Simulation summary

* Pca2_1 HfO₂ (001) slab in vacuum (6 cation layers), polar axis along c, 1×2 cell of 52 Å² with 2 Nd on Hf sites in the middle layers, 1 O vacancy, and 2 each of OH⁻ added on the positive face and H⁺ on the negative face: r2SCAN on r2SCAN+rVV10 geometries (remark: not checked against measurements; the doped film is only metastable) solution energy (taking up hexagonal Nd2O3 and giving off monoclinic HfO2) -0.008 eV per Nd